First-principles data

| Compound | Space group | System | Theory | Shortest In-P distance (among the unstrained crystal's neighbours, at the highest stress) [Å] | Longest In-P distance (among the unstrained crystal's neighbours, at the highest stress) [Å] |
|---|---|---|---|---|---|
| InP | P63mc | wurtzite structure, in tension along [0001], other stresses relaxed | DFT (r2SCAN) | 2.58 | 2.94 |